compound; space group; system; functional; remark; result
MgHg3ZnTe5; Cm; Se substituting for Te (site 3 of 5), 1 in 15; SOGGA; doubtful: it includes the strain energy of another functional's geometry; substitution energy -0.08 eV
Pd4Au; Immm; (001) surface, 13.9 Å film; optPBE-vdW; doubtful: it includes the strain energy of another functional's geometry; specific surface energy 1.78 J/m2
Na₂CrF₄(010); P2₁/c, monoclinic; t_film = 18.7 Å; SCAN+rVV10; doubtful: it includes the strain energy of another functional's geometry; specific surface energy 0.53 J/m2
InSe2; C2/m; -; r2SCAN+D3(BJ); -; atomic volume 26.2 Å^3/atom
La6Ru2Zn; C2/m; (010) surface, 10.5 Å film; BEEF-vdW; -; density of states within about 0.2 eV of the Fermi energy 1.091 states/eV per atom
eta2-AlCu; C2/m, monoclinic; V_{Cu}[0] (site 1 of 3), 30-atom simulation cell; DFT (r2SCAN); -; density of states within about 0.4 eV of the Fermi energy 0.198 states/eV per atom
BaSO₄; Pnma, orthorhombic; V_{O}[0] (site 2 of 3), 48-atom host supercell, chemical potentials taken from the elemental phases; DFT (PBEsol); -; formation energy 2.92 eV
Y6NiIn2; P-62m; Ta substituting for Y (14-fold site), 1 in 18; TM; -; density of states within about 0.4 eV of the Fermi energy 1.253 states/eV per atom
FeCoAl; P3m1; neutral Fe-on-Co antisite (8-fold site), 36-atom cell; mBEEF; -; maximum local spin moment 2.796 μ_B
HfCrP(001); Pnma, orthorhombic; t_film = 14.9 Å; vdW-DF-cx; -; workfunction 3.67 eV
β-B₃Si; -; Cr_{B} (site 2 of 4), 1/24 substitution; MACE-MPA-0 (machine-learned potential); -; substitution energy 1.94 eV
Mn₂Cr₆Co; Immm, orthorhombic; -; MACE-MPA-0 (machine-learned potential); -; atomic volume 11.6 Å^3/atom
Cs₂La₂SnPbF₁₂; P3, trigonal; -; DFT (PBEsol); -; calculated energy gap 4.17 eV
Ag₂Cu₂In; R3̄m, rhombohedral; -; DFT (r2SCAN); -; ΔHf 0.17 eV/atom
SrIrCuZn; R3m, rhombohedral; -; DFT (LDA); doubtful: it includes the strain energy of another functional's geometry; ΔHf -0.17 eV/atom
Ge5Si; P21/m; -; hybrid DFT (HSE06); -; calculated minimum vertical band gap 1.083 eV